Calculated properties

Formula, Symmetry, Functional, Result
CaHf7O15, P1, r2SCAN, effective mass of electrons at an angle of 8° to [11̄0] 6.3 m_0; effective mass of electrons at an angle of 10° to [111̄] 17 m_0; effective mass of electrons at an angle of 13° to [111] 23 m_0
NbNaS₂, P6₃/mmc, r2SCAN, electron mass m* in the basal (ab) plane 0.81 m_0; electron m* (∥ c) 0.46 m_0
MoMg₂O₄, P4₁22, r2SCAN+U, electron mass m* in the basal (ab) plane 2.3 m_0; electron m* (∥ c) 4.9 m_0
Tl₂O₂BrCl, Pmm2, r2SCAN+rVV10, electron effective mass along a 0.21 m_0; b-axis electron effective mass 0.26 m_0; electron m* (∥ c) 0.29 m_0